crystal  space group  method  result
monoclinic Cr2Se2S  P21/m  hybrid DFT (HSE06)  computed minimum direct energy gap 1.45 eV
MnTi2GeO6  R3  r2SCAN+U  computed minimum direct energy gap 2.02 eV
tetragonal TiMoCo2Ge2  P-4m2  hybrid DFT (HSE06)  computed minimum direct energy gap 1.59 eV
tetragonal Sr2MnCrAsO3  P4/nmm  hybrid DFT (HSE06)  computed minimum direct energy gap 1.68 eV
tetragonal KAg5Te3  P42/mnm  hybrid DFT (HSE06)  computed minimum direct energy gap 0.24 eV
tetragonal PdV4O9  P4/n  r2SCAN+U  computed minimum direct energy gap 1.15 eV
orthorhombic Mn3AlAs3  C2221  r2SCAN+rVV10  computed minimum direct energy gap 0.78 eV
SnTeS4  P-3m1  hybrid DFT (HSE06)  computed minimum direct energy gap 1.36 eV
orthorhombic AgTiNS  Pmmn  r2SCANh  computed minimum direct energy gap 1.27 eV; computed band gap including spin-orbit coupling 1.19 eV; ρ 5.70 g/cm3; energy above the lowest-energy combination of other phases 12 meV per atom
tetragonal BaSnN2  P4/nmm  DFT (r2SCAN)  computed minimum direct energy gap 0.41 eV
tetragonal La2FeTiPN3  P4/nmm  DFT (r2SCAN)  computed minimum direct energy gap 0.25 eV; computed band gap including spin-orbit coupling 0.12 eV
rhombohedral Ba5TeS4  R-3m  hybrid DFT (HSE06)  computed minimum direct energy gap 2.37 eV